Computed values

Calculations on C16H14Cl2N4OZn (P-1) with r²SCAN+rVV10 yield an a-axis hole effective mass of 8.5 m0.
With r²SCAN, we obtain for La3Co4Ga4 (I-43m) a plasma energy ħω_p of 1.33 eV, a root-mean-square Fermi velocity of 1.51 ×10⁵ m/s and an interconnect figure of merit ρλ of 45.3 ×10⁻¹⁶ Ω m².
With r²SCAN+rVV10, we obtain for C6H13NO4 (P2/c) a mean net atomic charge of C from Bader analysis of 0.67 e, a mean net atomic charge of H from Bader analysis of 0.16 e, a mean net atomic charge of O from Bader analysis of -1.25 e and a mean net atomic charge of N from Bader analysis of -1.12 e.
With r²SCAN+rVV10, we obtain for CsLaCdPo3 (Cmcm) a 4d orbital population per Cd atom (occupied states) of 10, a cadmium 4d band centre (filled states only, valence band top at zero) of -8.52 eV, a 6p orbital population per Po atom (occupied states) of 4.8 and a polonium 6p band centre (filled states only, valence band top at zero) of -1.51 eV.
Calculations on Lu2Co3Si5 (C2/c) with r²SCAN yield a 5d-projected local density of states at the Fermi level per eV per lutetium atom of 0.35, a 4f-projected local density of states at the Fermi level per eV per lutetium atom of 0.003, a 3d-projected local density of states at the Fermi level per eV per cobalt atom of 0.58 and a 3p-projected local density of states at the Fermi level per eV per silicon atom of 0.16.
With r²SCAN, we obtain for Ba2PdCrO6 (P-3m1) (remark: elastically unstable) an elastic stiffness C11 of 153 GPa, an elastic stiffness C12 of 58.9 GPa, an elastic stiffness C13 of 38.3 GPa, an elastic stiffness C33 of 237 GPa, an elastic stiffness C44 of -3.5 GPa and an elastic stiffness C14 of 0.7 GPa.
Calculations on Sr2Pt4ZnSi3 (P-4m2) with r²SCAN yield a plasma energy ħω_p of 4.37 eV, a root-mean-square Fermi velocity of 5.21 ×10⁵ m/s, an interconnect figure of merit ρλ of 14.6 ×10⁻¹⁶ Ω m², an ω_p,min of 3.09 eV, a maximum plasma energy ħω_p of 4.89 eV and a ρ_0λ along the best axis of 11.8 ×10⁻¹⁶ Ω m².
Calculations on CaSn5 (P6/mmm) with r²SCAN yield a mean Bader basin volume V_Bader of Ca of 15.4 Å3 and a mean Bader basin volume V_Bader of Sn of 29.6 Å3.